Calculated properties

When NiSi (MnP-type) (101) twin GB with N interstitials (0.99 solute atoms per nm²) is calculated with PBEsol (remark: not checked against measurements; a lower structure may exist), the segregation energy at the most favorable site relative to the corresponding bulk NiSi site, negative if segregating is -1.12 eV.